DFT results

| compound | space group | case | theory | remark | result |
|---|---|---|---|---|---|
| Nb4CrN5 | I4/m | - | r²SCAN | - | N(E) within ~0.2 eV of E_F 0.369 states/eV per atom; spin polarization near E_F 20.84 %; largest atomic spin magnetic moment 2.544 μ_B |
| MnFeAl2 | Fm-3m | (1 1 0)-oriented surface, 4.1 Å film | GGA-PBEsol | - | N(E) within ~0.2 eV of E_F 0.644 states/eV per atom; spin polarization near E_F -29.76 %; largest atomic spin magnetic moment 2.819 μ_B |
| SrAuZn3 | I4mm | (1 0 0)-oriented surface, 8.5 Å film | HSE | - | N(E) within ~0.2 eV of E_F 0.455 states/eV per atom |
| V2Ir3Al | P4/mmm | (1 1 0)-oriented surface, 7.9 Å film | r²SCAN | - | N(E) within ~0.2 eV of E_F 0.961 states/eV per atom |
| HfAu4Ga | Cmmm | (1 0 0)-oriented surface, 9.8 Å film | HSE | - | N(E) within ~0.2 eV of E_F 0.332 states/eV per atom |
| La6ZnIn | I4/mmm | (1 0 0)-oriented surface, 13.2 Å film | SOGGA | - | N(E) within ~0.2 eV of E_F 1.271 states/eV per atom |
| CuIn2Sb2 | P2_1/c | (0 0 1)-oriented surface, 8.4 Å film | r2SCAN+D4+SOC | doubtful | N(E) within ~0.2 eV of E_F 0.222 states/eV per atom |
| Ge2SnTe4 | C2/m | - | optB86b-vdW | - | N(E) within ~0.2 eV of E_F 0.425 states/eV per atom |
| TiRhGe | P6_3/mmc | - | LDA | - | N(E) within ~0.2 eV of E_F 0.656 states/eV per atom |
| Hf3RhPd2Al3 | P-62m | (10-10)-oriented surface, 18.6 Å film | HSE | - | N(E) within ~0.2 eV of E_F 0.446 states/eV per atom |
| Bi3AsSe2 | C2/c | (0 1 0)-oriented surface, 6.9 Å film | GGA-PBEsol | doubtful | N(E) within ~0.2 eV of E_F 0.405 states/eV per atom |
| Ti5Ga3 | I4/mcm | (1 0 1)-oriented surface, 6.6 Å film | r²SCAN | - | N(E) within ~0.2 eV of E_F 0.740 states/eV per atom; spin polarization near E_F -1.47 %; largest atomic spin magnetic moment 1.300 μ_B |
| Co3Al | P-6m2 | (11-20) surface, 5.1 Å film | GGA-PBEsol | - | N(E) within ~0.2 eV of E_F 1.074 states/eV per atom; spin polarization near E_F -62.21 %; largest atomic spin magnetic moment 1.847 μ_B |
| Cu4Zn3Al2 | P-3m1 | (10-10)-oriented surface, 7.2 Å film | r2SCAN+rVV10 | doubtful: the cells may differ in a second way, such as a distortion that only some of them made, so their differences needn't come from the stated change | N(E) within ~0.2 eV of E_F 0.270 states/eV per atom |
| RuRh3 | P63/mmc | - | r2SCAN+rVV10 | - | N(E) within ~0.2 eV of E_F 1.373 states/eV per atom |
| Hf5Co4Pd | P4/mmm | - | GGA-PBEsol | - | N(E) within ~0.2 eV of E_F 0.951 states/eV per atom; spin polarization near E_F -5.93 %; largest atomic spin magnetic moment 0.690 μ_B |
| Al2PAs | R-3m | (11-20) surface, 9.0 Å film | LDA | - | N(E) within ~0.2 eV of E_F 0.163 states/eV per atom |
| ordered MgZr0.5Ti0.5 | P4mm | - | r2SCAN+D3(BJ) | - | N(E) within ~0.2 eV of E_F 0.570 states/eV per atom; average v_F 3.487 10⁵ m/s |
| W2Pt4Ni3 | C2/m | - | r2SCAN-L | - | N(E) within ~0.2 eV of E_F 0.469 states/eV per atom |
| Sn3AsTe2 | C2/m | (0 0 1)-oriented surface, 13.1 Å film | r²SCAN | - | N(E) within ~0.2 eV of E_F 0.385 states/eV per atom |
| YCo2BGe | I4mm | (100) surface, 7.4 Å film | r2SCAN+rVV10 | - | N(E) within ~0.2 eV of E_F 0.451 states/eV per atom |
| RhPd3 | I4/mmm | - | r²SCAN | - | N(E) within ~0.2 eV of E_F 1.015 states/eV per atom; average v_F 3.760 10⁵ m/s; spin polarization near E_F -24.78 %; largest atomic spin magnetic moment 1.263 μ_B |
| Hf8C2N3 | C2/m | (1 1 0)-oriented surface, 11.0 Å film | r2SCAN+SOC | - | N(E) within ~0.2 eV of E_F 0.598 states/eV per atom |
| PdNi4 | C2/m | (100) surface, 3.6 Å film | LDA | - | N(E) within ~0.2 eV of E_F 2.151 states/eV per atom; spin polarization near E_F -77.72 %; largest atomic spin magnetic moment 0.807 μ_B |
| HfSbSe4 | C2/m | isolated sheet, 2 layers | r2SCAN-L | - | N(E) within ~0.2 eV of E_F 0.342 states/eV per atom |
| ZrPd7As2 | I4/mmm | (1 0 0)-oriented surface, 8.1 Å film | HSE | - | N(E) within ~0.2 eV of E_F 0.340 states/eV per atom |
| Ca5Mg4Y | P4/mmm | (101) surface, 15.2 Å film | HSE12s | - | N(E) within ~0.2 eV of E_F 0.921 states/eV per atom |
| HfZr2Ti2N5 | I4mm | (1 1 0)-oriented surface, 4.4 Å film | GGA-PBEsol | - | N(E) within ~0.2 eV of E_F 0.522 states/eV per atom |
| MnNi2 | I4_1/amd | (0 0 1)-oriented surface, 16.2 Å film | GGA-PBEsol | - | N(E) within ~0.2 eV of E_F 0.985 states/eV per atom; spin polarization near E_F 35.17 %; largest atomic spin magnetic moment 3.675 μ_B |
| ScNbC2 | P6_3/mmc | (11-20)-oriented surface, 6.4 Å film | BLYP | - | N(E) within ~0.2 eV of E_F 0.333 states/eV per atom |
| MgTiAu4 | Cmmm | (0 1 0)-oriented surface, 17.2 Å film | GGA-PBEsol | - | N(E) within ~0.2 eV of E_F 0.559 states/eV per atom |
| NiGe4 | P4/nbm | (0 0 1)-oriented surface, 10.4 Å film | WC | - | N(E) within ~0.2 eV of E_F 0.359 states/eV per atom |